Within HSE06 on r2SCAN+rVV10 geometries, HfO₂ (monoclinic, P21/c) (coherent with the (101) plane of the polar phase at -1% biaxial strain, in its own most stable orientation) (remark: not checked against measurements; the monoclinic phase is strongly distorted) is found to have a relative energy with respect to the ferroelectric Pca2_1 film of 10.4 meV per formula unit.